DFT results

the gas-phase protolysis Cu(P(CH3)3)Cp + N2H4 → Cu(P(CH3)3)(NH2NH) + CpH | ωB97X-D3(BJ) | r(Cu–C) of the reacting bond in the first reactant: 2.22 Å | Mayer bond index for the Cu-C bond that reacts in the first reactant: 1.34 | Hirshfeld charge q_Cu in reactant 1: 0.28 e | length of the hydrogen–nitrogen bond that reacts in the second reactant: 1.02 Å | MBO(H–N) for the reacting bond in the second reactant: 0.99